At the PBEsol level, C₃Si₅ (Pmm2, #25) shows a theoretical band gap Eg of 0.00 eV.